Formula & Space group & Method & Result \\
\hline
BaZn3Sb3 & C2/m & r2SCAN meta-GGA & mean atomic volume 29.0 Å³/atom \\
Ca$_2$RhH$_5$ & I4mm & G0W0@r2SCAN (with r2SCAN's spin-orbit coupling added) & calculated lowest direct G₀W₀ quasiparticle gap including SOC 1.61 eV; smallest vertical gap minus band gap by single-shot GW including spin-orbit effects 0.00 eV \\